Calculated properties

crystal & system & method & remark & Zn 2p3/2 core ionization energy (relative to the vacuum level of the surface with no adsorbate, calibrated using one experimental peak) [eV] \\
\hline
hydroxylated wurtzite ZnO(0001) with a bridging OH density of 5.6 × 10¹⁴ cm⁻² & surface Zn atom (bonded to 3 O, and to Cl of the adsorbate; 1.4 Å below the adsorbate-free surface's top heavy atom; one of 2 alike) beside reacted HCl (split into Cl (on Zn) and H (on O)), 0.92 nm⁻² coverage & HSE06 ΔSCF on r2SCAN+rVV10 geometries & its lab check passed, but had no case like this; the slab has an unscreened polarization field; the slab's own field lowers the top's lines by roughly 0.2 eV against the substrate's; its calibration, in a metal, may not carry over; other products may be lower & 1024.64 \\
adsorbate-free β-Si$_{3}$N$_{4}$(10-10) & Zn atom (in C2H5Zn; bonded to C, and to 2 N of the surface) of reacted ZnEt2 (split into C2H5Zn (on N) and C2H5 (on Si)), 0.76 nm⁻² coverage & HSE06 ΔSCF on r2SCAN+rVV10 geometries & its lab check passed, but had no case like this; its calibration, in a metal, may not carry over; other products may be lower & 1027.16 \\